Simulation summary

r2SCAN+rVV10 gives TiMo₂NiB₃ (space group Cmcm) a highest plasma frequency of any direction of 3.69 eV and a ratio of the highest to the lowest plasma frequency of 1.09. r2SCAN+rVV10 predicts that CaPdH₂ (space group P4/mmm) has a highest plasma frequency of any direction of 6.53 eV and a difference between the highest and the lowest plasma frequency of 1.75 eV. r2SCAN+rVV10 predicts that ordered Sr₀.₅Ca₀.₅Cu₂Ga (space group R3̄m) has a highest plasma frequency of any direction of 6.90 eV and a difference between the highest and the lowest plasma frequency of 4.28 eV. r2SCAN+rVV10 predicts that Zr₂PTe₂ (space group R3̄m) has a highest plasma frequency of any direction of 4.25 eV and a difference between the highest and the lowest plasma frequency of 2.32 eV. r2SCAN+rVV10 predicts that Ca₅Au₂Cd (space group I4/mcm) has a highest plasma frequency of any direction of 3.26 eV and a difference between the highest and the lowest plasma frequency of 0.33 eV. r2SCAN+rVV10 predicts that Na₂SrPdBi₄ (space group P4/nmm) has a highest plasma frequency of any direction of 7.28 eV and a difference between the highest and the lowest plasma frequency of 5.45 eV. r2SCAN+rVV10 gives Y₈Ru₄N₃ (space group P4mm) a highest plasma frequency of any direction of 4.30 eV and a difference between the highest and the lowest plasma frequency of 3.91 eV. r2SCAN+rVV10 predicts that KBa₂Pt₃Sb₃ (space group P6₃/mcm) has a highest plasma frequency of any direction of 4.09 eV and a difference between the highest and the lowest plasma frequency of 3.07 eV. r2SCAN+rVV10 gives BaMg₂RhH₈ (space group P3̄m1) a highest plasma frequency of any direction of 3.05 eV and a difference between the highest and the lowest plasma frequency of 0.10 eV. r2SCAN+rVV10 gives 6R-tantalum disulfide a highest plasma frequency of any direction of 4.22 eV and a difference between the highest and the lowest plasma frequency of 3.69 eV. r2SCAN+rVV10 gives Y7Ru2N4 (space group I4/mmm) a highest plasma frequency of any direction of 4.19 eV and a difference between the highest and the lowest plasma frequency of 3.28 eV. r2SCAN+rVV10 gives La₃Ge₄Br (space group P4̄m2) a highest plasma frequency of any direction of 1.97 eV and a ratio of the middle to the lowest plasma frequency of 4.2. r2SCAN+rVV10 predicts that TaNiTe₅ (space group Cmcm) has a highest plasma frequency of any direction of 4.13 eV and a mean plasma frequency within the layers of 3.52 eV. r2SCAN+rVV10 predicts that Pt₂SbTe₂ (space group R3m) has a highest plasma frequency of any direction of 3.51 eV and a mean plasma frequency within the layers of 3.51 eV. r2SCAN+rVV10 gives NiIr5 (space group P-6m2) a highest plasma frequency of any direction of 8.16 eV and a difference between the highest and the lowest plasma frequency of 3.17 eV. r2SCAN+rVV10 predicts that Nb₂Te (space group P4/nmm) has a highest plasma frequency of any direction of 2.79 eV and a difference between the highest and the lowest plasma frequency of 1.01 eV. r2SCAN+rVV10 predicts that AcRh₃Ga₂ (space group P6/mmm) has a highest plasma frequency of any direction of 8.01 eV and a difference between the highest and the lowest plasma frequency of 4.51 eV. r2SCAN+rVV10 predicts that Sr₃Ag₄Te (space group R3̄m) has a highest plasma frequency of any direction of 4.51 eV and a difference between the highest and the lowest plasma frequency of 3.98 eV. r2SCAN+rVV10 gives CaNiSi₂ (space group Cmcm) a highest plasma frequency of any direction of 5.65 eV and a difference between the highest and the lowest plasma frequency of 1.80 eV. r2SCAN+rVV10 gives CaPtGe₂ (space group Cmcm) a highest plasma frequency of any direction of 4.65 eV and a difference between the highest and the lowest plasma frequency of 1.72 eV. r2SCAN+rVV10 predicts that La₂RuI (space group P6₃/mmc) has a highest plasma frequency of any direction of 3.40 eV and a ratio of the middle to the lowest plasma frequency of 2.0. r2SCAN+rVV10 gives Li₄Ag₂PbSi (space group R3̄m) a highest plasma frequency of any direction of 5.22 eV and a difference between the highest and the lowest plasma frequency of 2.87 eV. r2SCAN+rVV10 gives Ti2CSb2 (space group R-3m) a highest plasma frequency of any direction of 6.91 eV and a mean plasma frequency within the layers of 6.91 eV. r2SCAN+rVV10 gives Nb₂PTe₂ (space group R3̄m) a highest plasma frequency of any direction of 4.18 eV and a difference between the highest and the lowest plasma frequency of 3.49 eV.